Simulation summary

1. FeNi4Al5 (space group P4/mmm): r2SCAN meta-GGA computed electronic band gap 0.0 eV
2. Sb2P4O13 (space group C2/c): r²SCAN+rVV10 shifted to the HSE06 gap static refractive index n(0) 1.75, ε$_{inf}$ 3.06, real part of the complex refractive index at 589 nm 1.77, Δn(λ → ∞) 0.077, birefringence value (Δn) at λ = 589 nm 0.084, Abbe value 42
3. TaMoCo$_{4}$ (space group F$\bar{4}$3m, No. 216): r²SCAN + spin-orbit coupling spin magnetisation 1.17 T
4. Tl$_{2}$UGeS$_{4}$ (space group P2/m, No. 10): r²SCAN+rVV10 Ge 4s PDOS per atom integrated over occupied states 1.9, occupied Ge 4s band centre relative to the VBM -6.68 eV, Ge 4p PDOS per atom integrated over occupied states 1.7, S 3p PDOS per atom integrated over occupied states 4.5, occupied S 3p band centre relative to the VBM -3.22 eV